tetragonal Ga6 Mg1 Zr1 [P4/mmm], V_Mg×, cell size N_atoms = 32 by DFT-HSE06 => density of states within about 0.4 eV of the Fermi level 0.316 states/eV per atom
Sn2As2Te5 [P-3m1], S substituting for Te (next to 3 As), 1 in 20 by PET-MAD-S 1.6 (machine-learned potential) (remark: doubtful: it includes the strain energy of another functional's geometry) => substitution energy 0.05 eV
tetragonal Mg3 Pt12 Sc1 [P4/mmm], V_Pt× (site 2 of 5), 32-atom simulation cell, with respect to the elemental phases by DFT-PBEsol => formation energy 2.08 eV
tetragonal Mg1 Nd2 Ni2 [P4/mbm], (100)-oriented surface, film thickness 3.7 Å by DFT-r2SCAN => density of states within about 0.2 eV of the Fermi level 1.317 states/eV per atom, spin polarisation near the Fermi level 52.73 %
orthorhombic Ag2 Se3 Si1 [Cmc2₁], (100)-oriented surface, film thickness 6.0 Å by HLE16 => ionization potential 6.82 eV
triclinic Co2 Fe1 Pd2 [P1̄] by EAM (force field) => volume 12.8 Å³ per atom
hexagonal Ca1 N4 Zr3 [P6₃/mmc], V_Ca×, cell size N_atoms = 48 by DFT-r2SCAN => mean outward shift of the defect site's first shell of neighbours 0.112 Å, largest shift of a host atom 0.114 Å
tetragonal Al1 Zn7 [I4/mmm], (100)-oriented surface, film thickness 5.8 Å by DFT-PBEsol (remark: doubtful) => density of states within about 0.2 eV of the Fermi level 0.349 states/eV per atom
rhombohedral B2 Ge1 Mg1 O6 [R3̄], V_B×, 40-atom simulation cell, with respect to the elemental phases by DFT-HSE06 => formation energy 10.93 eV
cubic Ag1 Cl6 Rb2 Rh1 [Fm3̄m] by PET-OMat-S (machine-learned potential) => lowest optical phonon at the zone centre (negative if imaginary) -38.29 cm⁻¹
orthorhombic Hf2 Pd1 Si2 [Immm], (100)-oriented surface, film thickness 7.6 Å by DFT-HSE06 => work function 3.90 eV
Fe2Pt2Ni3 [C2/m] by BEEF-vdW (remark: doubtful: it includes the strain energy of another functional's geometry) => formation energy -0.10 eV per atom
tetragonal Cd1 In2 O4 [I4₁/amd], Ge_Cd, 1 of 4 replaced by DD-r2SCANH (remark: doubtful) => calculated widest gap near the Fermi level 1.709 eV
cubic Au1 Cu1 Si1 [F4̄3m] by r2SCAN+D3(BJ) (remark: doubtful) => density of states within about 0.4 eV of the Fermi level 0.371 states/eV per atom
hexagonal YH3O3 [P63/m], (0001) surface, 5.2 Å film by HSE12s => calculated smallest direct gap 5.631 eV
orthorhombic Co4 Ir2 Ta3 V1 [Amm2] by PET-OMat-S (machine-learned potential) => bulk modulus 240 GPa
TiWO5 [Cm], (010) surface, 9.4 Å film by DFT-HSE06 => calculated smallest direct gap 3.046 eV
rhombohedral Al4 Co3 [R3m], (112̄0)-oriented surface, film thickness 4.1 Å by HISS => net magnetic moment 0.78 μB per atom
triclinic Cu1 F5 Hg1 [P1̄], V_F× (next to 2 Cu), 28-atom simulation cell, with respect to the elemental phases by DFT-PBEsol => formation energy 1.56 eV
tetragonal Cu1 Pt3 [P4/mmm] by vdW-DF3-opt2 => density of states within about 0.2 eV of the Fermi level 1.429 states/eV per atom, mean Fermi velocity 3.290 10⁵ m/s
monoclinic Ca2 Mn1 O8 V2 [C2/m] by DFT-HSE06 => density 3.978 g/cm³, mean distance to the nearest neighbour 1.931 Å, lattice constant a 11.10 Å, lattice constant b 6.031 Å, lattice constant c 4.868 Å, β of the conventional cell 110.7 °
Ni3GaTe2, Sn substituting for Ga in a sheet, 11.1% Sn by DFT-r2SCAN => height between the outermost atoms 4.984 Å, mean distance from the doped site to its 3 nearest neighbours 2.404 Å, change in area per atom 1.095 %
triclinic Cu1 In1 S5 Zn3 [P1], Cl_S (site 2 of 10), 10% Cl substitution by SCAN0 (remark: doubtful: a hybrid seldom loses a moment, so this one has probably kept a false state from its start) => calculated widest gap near the Fermi level 1.406 eV, calculated gap between filled and empty levels 0.000 eV, net spin moment of the cell 0.000 μB, largest spin moment on one atom 0.000 μB
tetragonal In4 Sr1 Y3 [P4/mmm], V_Sr×, 32-atom simulation cell, with respect to the elemental phases by DFT-HSE06 (remark: doubtful: it includes the strain energy of another functional's geometry) => formation energy 1.28 eV
rhombohedral Ag1 Pd4 [R3̄m], (101̄1)-oriented surface, film thickness 4.8 Å by PET-OMat-S (machine-learned potential) => surface energy 1.39 J/m²
cubic Cs2 I6 Po1 [Fm3̄m], (111)-oriented surface, film thickness 13.5 Å by r2SCAN+rVV10 => calculated smallest direct gap 1.896 eV
rhombohedral As1 Ga2 N1 [R3m], (112̄0)-oriented surface, film thickness 7.2 Å by DFT (LDA) => ionization potential 5.17 eV
tetragonal Ga25 Hf9 In2 [I4/mmm], dopants on mutually distant sites by r2SCAN+SOC => density of states within about 0.4 eV of the Fermi level 0.253 states/eV per atom
Po3Se [Im-3m] by DFT-PBEsol => density of states within about 0.4 eV of the Fermi level 0.624 states/eV per atom, highest zone-centre vibration of the computed cell 116.7 cm⁻¹
orthorhombic Co5 Cu2 Ni1 [Pmm2], V_Co× (next to 8 Co and 4 Cu), cell size N_atoms = 32 by HISS (remark: doubtful: the cells may be in different spin or electronic states, so their differences needn't come from the stated change) => density of states within about 0.4 eV of the Fermi level 0.255 states/eV per atom, spin polarisation near the Fermi level -14.49 %, net spin moment of the cell 40.22 μB, largest spin moment on one atom 2.244 μB
orthorhombic Pt1 Y2 Zn3 [Pmm2] by DFT-r2SCAN => lattice constant a 3.598 Å, lattice constant b 4.389 Å, lattice constant c 7.593 Å
tetragonal Ag3 Hf1 [P4/nmm] by DFT-r2SCAN => lattice constant a 3.219 Å, lattice constant c 14.30 Å, density 11.25 g/cm³, mean distance to the nearest neighbour 2.869 Å, shortest distance between two atoms 2.825 Å